Task: estimate the DFT-PBE result for Ta4Mo7B8 (Immm).
Answer: volume 11.7 Å³/atom

Task: estimate the r2SCAN+rVV10 result for Cs5I4Br (R-3m).
Answer: density 4.60 g/cm³, energy above competing phases 9 meV/atom and cohesive energy 2.96 eV/atom